{"compound": "Ge(100)-(2×1) surface made up of H–Ge–Ge–SH dimers with all SH groups on one side of the row", "system": "band of the antisymmetric C-H stretch of CH3 bonded to N (the lower in wavenumber of 2 such; 9 modes per cell) at the reacting site after the step S-H* + Hf(NMe2)4 → S-Hf(NMe2)3* + HNMe2, 1.3 nm² surface cell", "method": "PBEsol", "remark": "not checked against measurements; the product may have lower forms", "infrared intensity (per cell, field normal to the surface) [km/mol]": 110}
{"compound": "a-SiO2 with 4.1 surface OH sites per nm²", "system": "band of the rock of CH3 bonded to Si (mixed with the motion of the slab's own bonds; the 3rd highest in wavenumber of 3 such; one mode per cell) at the reacting site after the step O-H* + SiMe3Cl → O-SiMe3* + HCl, 1.5 nm² surface cell", "method": "PBEsol", "remark": "not checked against measurements; one small patch, and a learned potential made the glass; the product may have lower forms; less sure, as it couples to atoms that were held", "infrared intensity (per cell, field normal to the surface) [km/mol]": 16}
{"compound": "a-InGaZnO4 with 6.9 surface OH sites per nm²", "system": "band of the bend of OH bonded to Ga and In (mixed with the Mo-O stretch of O bonded to Ga and Mo; the 2nd highest in wavenumber of 3 such; one mode per cell) at the reacting site after the step O-H* + MoO2Cl2 → O-MoO2Cl* + HCl, 1.2 nm² surface cell", "method": "r2SCAN+rVV10", "remark": "not checked against measurements; one small patch, and a learned potential made the glass; the product may have lower forms", "infrared intensity (per cell, field normal to the surface) [km/mol]": 0.2}
{"compound": "hydroxylated (-111) surface of monoclinic HfO2 with 2.3 terminal OH/nm² and 2.3 bridging OH/nm²", "system": "band of the bend of OH bonded to two Hf (the 3rd highest in wavenumber of 4 such; one mode per cell) at the reacting site after the step O-H* + O-Hf(OH)3* → (O)2Hf(OH)2* + H2O (earlier: HfCl4 binds at O-H and loses Cl as HCl, then H2O replaces the grafted group's Cl with OH, releasing HCl (three times)), 1.3 nm² surface cell", "method": "rev-vdW-DF2", "remark": "not checked against measurements; the product may have lower forms", "infrared intensity (per cell, field normal to the surface) [km/mol]": 1.1}